Formula  Space group  Theory  Result
BaMnSnSe₄  No. 43  r2SCAN+rVV10  abs(m_spin) on Mn (SOC) 4.27 μ_B
Cs₃Li₂NpBr₉  No. 164  r2SCAN+rVV10  abs(m_spin) on Np (SOC) 2.81 μ_B
Ba₃PuSb₂O₉  No. 164  DFT-r2SCAN  abs(m_spin) on Pu (SOC) 3.69 μ_B
Tl4CrBr7  C2/m  r2SCAN+U+rVV10  abs(m_spin) on Cr (SOC) 3.05 μ_B; spin contribution to the total magnetic moment with SOC 3.07 μB per formula unit
Tl₃Mg₂USe₆  No. 12  r2SCAN+rVV10  abs(m_spin) on U (SOC) 1.26 μ_B
Ca₃PuHf₂N₆  No. 12  DFT-r2SCAN  abs(m_spin) on Pu (SOC) 3.43 μ_B; spin contribution to the total magnetic moment with SOC 3.85 μB per formula unit
Ag₄SnF₁₀  No. 87  DFT-r2SCAN  abs(m_spin) on Ag (SOC) 0.33 μ_B; spin contribution to the total magnetic moment with SOC 1.94 μB per formula unit
CsNpV2O8  C2/m  DFT-r2SCAN  abs(m_spin) on Np (SOC) 1.64 μ_B; spin contribution to the total magnetic moment with SOC 1.87 μB per formula unit
YMgZr₂Ir₄  No. 166  DFT-r2SCAN  abs(m_spin) on Ir (SOC) 0.22 μ_B; spin contribution to the total magnetic moment with SOC 0.71 μB per formula unit
TaV₅Ga₆  No. 10  DFT-r2SCAN  abs(m_spin) on Ta (SOC) 0.46 μ_B
CuMg₂WO₆  No. 1  r2SCAN+U  abs(m_spin) on Cu (SOC) 0.68 μ_B
RaSrCu₂O₄  No. 123  DFT-r2SCAN  abs(m_spin) on Cu (SOC) 0.44 μ_B